With r²SCAN+rVV10, we obtain for MoO2Cl2 adsorbed on a full inhibitor layer of 1,3-diisopropylimidazol-2-ylidene (bound by IiPr → IiPr*; 0.9 per nm²) on amorphous Al2O3 with 7.2 OH per nm² (1.11 nm² cell) (remark: not checked against measurements; one patch of a glass that a learned potential made; the slab has a lower form) a molecular adsorption energy (negative if bound) of -1.76 eV.
Calculations on trimethylgallium adsorbed on a full inhibitor layer of butanethiol (bound by BuSH → C4H9S* + ½ H2; 5.9 per nm²), less one molecule per cell, on bare (110) face of molybdenum (cell footprint 1.54 nm²) with optB88-vdW//r²SCAN+rVV10 (remark: not checked against measurements) yield a molecular adsorption energy (negative if bound) of -0.55 eV.
With optB88-vdW//r²SCAN+rVV10, we obtain for bis(ethylcyclopentadienyl)ruthenium adsorbed on a full inhibitor layer of 2,2,6,6-tetramethyl-3,5-heptanedione (enol) (bound by Hthd + OH* → C11H19O2* + H2O; 1.4 per nm²) on amorphous SiO2 with 4.1 OH/nm² (cell footprint 1.45 nm²) (remark: not checked against measurements; one patch of a glass that a learned potential made; the reference layer relaxed to a lower form; the slab has a lower form) a molecular adsorption energy (negative if bound) of -1.19 eV.
With r²SCAN+rVV10, we obtain for MoCl5 adsorbed on a full inhibitor layer of methanethiol (bound by MeSH → CH3S* + ½ H2; 6.2 per nm²) on TiN(100) (clean surface) (cell footprint 1.78 nm²) (remark: not checked against measurements; it binds more strongly between the inhibitors; its electronic state is in doubt; the adsorbed precursor is ionized, so this holds only at about one per cell) a molecular adsorption energy (negative if bound) of -1.57 eV.
Calculations on HfCl4 adsorbed on a full inhibitor layer of aniline (bound by aniline → C6H6N* + ½ H2; 3.9 per nm²) on bare Cu(100) (1.01 nm² cell) with r²SCAN+rVV10 (remark: not checked against measurements) yield a molecular adsorption energy (negative if bound) of -0.64 eV.
With HSE06-D3(BJ)//r²SCAN+rVV10, we obtain for tricarbonyl(trimethylenemethane)ruthenium adsorbed on a full inhibitor layer of 3-hexyne (bound by hexyne + H* → C6H11*; 3.0 per nm²) on hydroxylated monoclinic ZrO2(-111), with 4.5 bridging OH per nm² (1.33 nm² cell) (remark: not checked against measurements) a molecular adsorption energy (negative if bound) of -0.43 eV.
With rev-vdW-DF2//r²SCAN+rVV10, we obtain for bis(ethylcyclopentadienyl)ruthenium adsorbed on a full inhibitor layer of acetic acid (bound by AcOH → C2H3O2* + ½ H2; 7.4 per nm²), less one molecule per cell, on bare (110) face of tungsten (cell footprint 1.48 nm²) (remark: not checked against measurements) a molecular adsorption energy (negative if bound) of -0.36 eV.
Calculations on tricarbonyl(trimethylenemethane)ruthenium adsorbed on a full inhibitor layer of trichloro(propyl)silane (bound by Si(nPr)Cl3 + H* → SiC3H7Cl2* + HCl; 2.6 per nm²) on amorphous Si3N4 with 4.3 NH2 and 4.3 NH per nm² (1.16 nm² cell) with rev-vdW-DF2//r²SCAN+rVV10 (remark: not checked against measurements; one patch of a glass that a learned potential made; the slab has a lower form) yield a molecular adsorption energy (negative if bound) of -0.55 eV.